Simulation summary

Q: What does r2SCAN meta-GGA give for MgBa₂B₂S₆ [R-3m, no. 166] (remark: has imaginary modes; without LO-TO splitting)?
A: The highest optical phonon frequency at Γ is 838 1/cm.